| formula | space group | case | method | remark | isotropic component of the ¹⁷⁷Hf hyperfine tensor [MHz] | ¹⁷⁷Hf dipolar HFC A_dip (A∥ = A_iso + 2A_dip) [MHz] |
|---|---|---|---|---|---|---|
| monoclinic hafnium oxide | P21/c | Ta incorporated on the Hf sublattice, charge -1, spin 1, about C1 symmetry, nucleus: Hf with 7 O at 2.04 to 2.26 Å, 3.39 Å from the atom with the most spin | r2SCAN on HSE06 geometries | hardly checked against measurements for such a metal; the isotropic part lacks core polarization | 4.91 | -0.14 |